With r²SCAN ΔSCF on r²SCAN+rVV10 geometries, we obtain for an F atom (bonded to Al of the surface; F-surface Al 1.64 Å) of the adsorbed product of the step WF5* → WF4* + F* (earlier: WF6 dissociates at its bond to F) on bare α-Al2O3 (0001) substrate (surface coverage 0.73 nm⁻²) (remark: not checked against measurements; the product may have lower forms) a ΔBE(F 1s) vs. F bonded to W in WF6(g) of -3.90 eV, a F 1s BE shift, initial-state part (reference: F bonded to W in gas-phase WF6) of -4.01 eV and a final-state contribution to the F 1s core-level shift relative to F bonded to W in gas-phase WF6 of 0.11 eV.
Calculations on an F atom (bonded to Si; one of 2 alike) of intact adsorbed SiF2 on α-cristobalite SiO2(101) with 2.4 OSiMe3 and 2.4 OH per nm² (coverage 0.61 per nm²) with HSE06 ΔSCF on r²SCAN+rVV10 geometries (remark: not checked against measurements; one of several forms of this termination; at best metastable, as a reacted form is lower) yield a ΔBE(F 1s) vs. F bonded to Si in SiF2(g) of -2.54 eV.